Calculated properties

IrPtSn4 (P4/mmm, #123) by r2SCAN => volume 22 Å³/atom
Cd4Hg2Se4TeS (Cm) by r2SCAN+rVV10 => volume 29 Å³/atom
AuAlS2 (R-3m, #166) by PBEsol => volume 19 Å³/atom
YCrSi (P4/nmm, #129) by mBEEF (remark: not the ground state; doubtful) => volume 18 Å³/atom